With r²SCAN+rVV10, we obtain for amorphous Si80Sr12Ca8 oxide (remark: a learned potential made the glass) a density of 2.67 g/cm³.
Calculations on amorphous Si0.5La0.33B0.17O1.75 with r²SCAN+rVV10 (remark: a learned potential made the glass) yield a mean Born charge (B) of 2.24 e, a mean Born charge (La) of 3.99 e, a mean Born charge (O) of -1.89 e and a mean Born charge (Si) of 3.24 e.
Calculations on amorphous silicon aluminum oxynitride (Al/(Si+Al) = 0.21, N/(N+O) = 0.6) with r²SCAN+rVV10 (remark: a learned potential made the glass) yield a harmonic heat capacity (500 K) of 0.969 J/(g K) and a harmonic heat capacity (600 K) of 1.04 J/(g K).
Calculations on amorphous Hf0.66Si0.21Al0.13O1.94 with r²SCAN+rVV10 (remark: a learned potential made the glass) yield a density of 7.195 g/cm³, a Young's modulus of 124.486 GPa, a mean coordination of the cations of 5.532, a mean bond length of 2.001 Å and a formation energy of -3.486 eV/atom.